{"formula": "Sc4PdZnGa2", "sg": "R-3m", "xc": "r2SCAN", "Pd-site V_zz [×10²¹ V/m²]": 1.71, "(V_xx − V_yy)/V_zz at the Pd site": 0.00, "magnitude of C_Q(Pd) [MHz]": 27.3, "highest NQR transition frequency for Pd [MHz]": 8.18, "Zn-site V_zz [×10²¹ V/m²]": -0.62, "(V_xx − V_yy)/V_zz at the Zn site": 0.00}
{"formula": "monoclinic ZrS3", "sg": "P2_1/m", "xc": "r²SCAN+rVV10", "Zr-site V_zz [×10²¹ V/m²]": 1.00, "(V_xx − V_yy)/V_zz at the Zr site": 0.40, "magnitude of C_Q(Zr) [MHz]": 4.26, "highest NQR transition frequency for Zr [MHz]": 1.24}
{"formula": "MgGa6Sn", "sg": "P4/mmm", "xc": "r2SCAN", "Mg-site V_zz [×10²¹ V/m²]": 0.16, "(V_xx − V_yy)/V_zz at the Mg site": 0.00, "magnitude of C_Q(Mg) [MHz]": 0.754, "highest NQR transition frequency for Mg [MHz]": 0.226, "Sn-site V_zz [×10²¹ V/m²]": 8.67, "(V_xx − V_yy)/V_zz at the Sn site": 0.00}
{"formula": "orthorhombic Au2SrGe", "sg": "Cmcm", "xc": "r2SCAN", "Sr-site V_zz [×10²¹ V/m²]": 4.52, "(V_xx − V_yy)/V_zz at the Sr site": 0.92, "magnitude of C_Q(Sr) [MHz]": 33.3, "highest NQR transition frequency for Sr [MHz]": 5.15, "Ge-site V_zz [×10²¹ V/m²]": 5.85, "(V_xx − V_yy)/V_zz at the Ge site": 0.65}